DFT results

When the chlorine–calcium complex (Cl<sub>O</sub>–Ca<sub>Al</sub>) in alpha-Al<sub>2</sub>O<sub>3</sub> (R-3c, #167) (charge 0, atom: Ca with 6 O at 2.02 to 2.85 Å and 1 Cl at 2.49 Å, part of the defect) is calculated with DFT-r2SCAN, the ground-state Bader charge of Ca is 1.49 e. We ran DFT-HSE06 on the vacancy–gallium complex (V<sub>Al</sub>–Ga<sub>Al</sub>) in AlN (μ<sub>tot</sub>(q = -2) = 1 μB, μ<sub>tot</sub>(q = -3) = 0 μB, q = -2 in a metastable atomic configuration) (remark: such barriers missed their lab check, and real ones can be far lower) and found that its electron capture barrier E<sub>b</sub> (classical, CCD, initial charge state q = -2) is 1.19 eV, its E<sub>b</sub> (Marcus), electron capture, q = -2 is 1.36 eV and its nonradiative hole capture barrier in the Marcus approximation, charge state -3 before capture is 1.47 eV. When an In atom (bonded to 6 O; 2.22 Å from the defect) at an O vacancy holding one H (charge +1; as H on metal; the missing O was bonded to 3 In and 1 Zn; nearest metals In at 1.8 Å, Zn at 2.0 Å, In at 2.2 Å, Ga at 3.5 Å and Zn at 3.7 Å) in In-Ga-Zn oxide (amorphous, 2:1:2 metal atomic ratio) is calculated with DFT-r2SCAN (remark: such values missed their lab check, which had only other elements; a learned potential made the glass; includes a lasting rearrangement of the glass), the QCC C_Q for In-115 is -150 MHz and the asymmetry η<sub>Q</sub> of the quadrupole coupling tensor is 0.73. When the band of the bend of OH bonded to two Hf (the highest in wavenumber of 3 such; one mode per cell) at the reacting site before the step O-H* + O-HfCl3* → (O)2HfCl2* + HCl (earlier: HfCl4 binds at O-H and loses Cl as HCl) on hydroxylated monoclinic HfO2(-111), with 2.3 terminal OH and 2.3 bridging OH per nm² (1.3 nm² cell) is calculated with DFT-PBEsol (remark: such values missed their lab check in r2SCAN+rVV10), the harm. freq. is 1151 cm⁻¹.